DFT results

- surface step WCl₅* + SiH₃* → WCl₄* + SiH₃Cl* on the silicon-terminated (112) face of tetragonal WSi₂: rev-vdW-DF2 (remark: the saddle is mainly another motion than the bond's breaking; a reactant or product has no intact minimum; further bonds break past the saddle) breaking W-Cl bond distance at the TS 2.62 Å, transition-state Cl–Si distance for the bond being formed 2.92 Å, ν_imag of the transition state (magnitude, slab frozen) 84 cm⁻¹, net Bader charge of the adsorbate at the transition state -2.36 e, zero-point vibrational energy correction to the forward reaction barrier 0.00 eV